Formula & Space group & System & Theory & Remark & Result & expt. \\
\hline
C7 Si6 Sn1 & R3m & - & DFT-PBEsol & - & lattice parameter a 3.149 Å; c-axis lattice parameter 54.29 Å & - \\
WZ InAs & - & (10$\bar{1}$0)-oriented surface, 14.9 Å thick film & DFT-r2SCAN & - & γ$_{surf}$ 0.50 J/m2 & InAs (F-43m): surface energy 0.43 J/m² (single crystal, (110) face, indentation) \\
Br1 Cd3 Cl3 F2 & Fmm2 & - & PET-MAD-S 1.6 (machine-learned potential) & - & ΔE$_f$ -1.55 eV atom⁻¹ & - \\
InGaSe2 & Pmn21 & - & MACE-MPA-0+D3(BJ) (machine-learned potential) & - & ΔE$_f$ -0.55 eV atom⁻¹ & - \\
Nb1 Se4 V1 & P2$_1$/c & (001)-oriented surface, 11.5 Å thick film & DFT-PBEsol & - & γ$_{surf}$ 0.67 J/m2 & - \\
zinc-blende SiGe & F-43m & - & DFT-PBE & doubtful: it includes the strain energy of another functional's geometry & mixing enthalpy (reference states: Si and Ge, both in space group Fd$\bar{3}$m) 23.97 meV/atom & - \\
MoCr2Ge6 & C222 & neutral Ge vacancy (next to 2 Cr, 5 Ge and 3 Mo), 36-atom cell & DFT-r2SCAN & doubtful: the moment doesn't fit the electron count, so bands are partly filled on this k-mesh & total spin magnetic moment of the cell 14.16 Bohr magnetons; max. atomic spin moment m$_s$ 2.487 Bohr magnetons & - \\
CoRhAg2Cu4 & P4/nmm & - & PET-OMat-S (machine-learned potential) & - & stiffness matrix element C44 73.47 GPa; largest normal-mode wavenumber at the simulation cell's Brillouin-zone center 223.9 cm⁻¹ & - \\
NaAgH2F4 & C2/m & - & DFT-PBEsol & - & separation of the closest pair of atoms 1.131 Å & - \\
As3 Rb1 Zn4 & P4/mmm & V$_\text{Rb}$ (q = 0) center, calculated in a cell of 32 atoms & DFT-r2SCAN & - & mean outward displacement of first-shell atoms from the defect site -0.008 Å; greatest distance moved by any host atom 0.081 Å & - \\
In1 Li1 O2 & I4$_1$/amd & (110)-oriented surface, 9.2 Å thick film & DFT-PBEsol & - & electron affinity χ 3.79 eV & - \\
Cd2 Hg1 S2 Se1 & P3m1 & Se$_\text{Hg}$ (q = 0) center, biaxially strained by +1.6% in the (0001) plane (ordered-cell indices), supercell of 24 atoms & DFT-HSE06 & - & computed maximum bandgap in the neighbourhood of the Fermi energy 1.261 eV; computed energy gap between occupied and unoccupied states 1.261 eV & - \\